Simulation summary

compound & system & method & remark & change in work function after coating (Δφ) [eV] \\
\hline
pristine Ni(111) & ordered monolayer of the thiol C12H23F3S (R-SH → RS* + ½ H2, R = 12,12,12-trifluorododecyl), 3.85 molecules per square nanometre, with 1 in the computational cell & r²SCAN+rVV10 on rev-vdW-DF2 geometries & this kind of calculation missed its lab check; such changes were mostly too negative & 0.11 \\